First-principles data

formula & space group & case & functional & result \\
\hline
MgGeAs₂O₈ & C2/m & - & DFT-PBEsol & lowest optical phonon frequency at Γ (imaginary shown as negative) 142.4 cm-1; ε_∞ (isotropic average) 3.608; directionally averaged long-wavelength refractive index 1.899 \\
MoRuHg & I4mm & in the MoRuAu lattice & DFT-HSE06 & calculated VBM–CBM gap 0.00 eV \\